Computed values

r2SCAN+rVV10 run on Li2C2N8·2H2O [P-1] finished: Li-projected mean phonon frequency = 419 cm^-1, C-projected mean phonon frequency = 961 cm^-1, O-projected mean phonon frequency = 400 cm^-1, N-projected mean phonon frequency = 723 cm^-1, H-projected mean phonon frequency = 1691 cm^-1
PBEsol+SOC run on TiTa3C4 [Pm-3m] finished: ħΩ_p = 7.1 eV, ⟨v_F²⟩^(1/2) = 0.82 ×10⁶ m/s, N(EF) for both spins = 0.31 per eV per atom, electron-phonon interaction constant λel-ph = 0.62, transport EPC parameter = 0.79, median phonon energy weighted by α_tr²F(ω)/ω = 20 meV
DFT (r2SCAN) run on ZnF3 [R-3c], at 300 K (remark: metallic, and in good metals electrons carry most of the heat; the lattice part leaves out scattering by electrons, so may be too high) finished: κph = 5.4 W m-1 K-1, phonon thermal conductivity of the isotopically pure crystal = 5.4 W m-1 K-1, polycrystalline lattice thermal conductivity (100 nm grain size) = 4.4 W m-1 K-1, thermal diffusivity of the lattice = 1.8 mm²/s, heat capacity at constant volume (Cv) = 3.03 MJ/(m³ K), anharmonic linewidth/frequency (heat-capacity-weighted, %) = 4.9
r2SCAN+SOC run on orthorhombic Y2TiO5 [Pnma, No. 62], holes finished: thermoelectric power (TEP) at 600 K with doping of 1e+18 per cubic centimetre = 749 uV/K, thermoelectric power (TEP) at 600 K with doping of 1e+19 per cubic centimetre = 550 uV/K, thermoelectric power (TEP) at 600 K with doping of 1e+20 per cubic centimetre = 352 uV/K, thermoelectric power (TEP) at 600 K with doping of 1e+21 per cubic centimetre = 151 uV/K
HSE06+SOC run on tetragonal ZnGaAlSe4 [I-4, No. 82], electrons finished: max. power factor/τ (T = 300 K) = 3.5 ×10¹⁰ W/(m K² s), max. power factor/τ (T = 600 K) = 13 ×10¹⁰ W/(m K² s), max. power factor/τ (T = 900 K) = 27 ×10¹⁰ W/(m K² s)
r2SCAN+U run on Mn2VF6 [P42/mnm] finished: average volume per atom = 13.0 Å³ per atom
DFT (r2SCAN) run on orthorhombic KNaSnF6 [Pna21, No. 33] (remark: without LO-TO splitting) finished: top zone-centre optical mode = 588 cm^-1
DFT (r2SCAN) run on beta-bismuth arsenate, at 300 K finished: κph = 2.6 W m-1 K-1, phonon thermal conductivity of the isotopically pure crystal = 2.6 W m-1 K-1, polycrystalline lattice thermal conductivity (100 nm grain size) = 2.1 W m-1 K-1, thermal diffusivity of the lattice = 1.0 mm²/s, heat capacity at constant volume (Cv) = 2.49 MJ/(m³ K), anharmonic linewidth/frequency (heat-capacity-weighted, %) = 2.6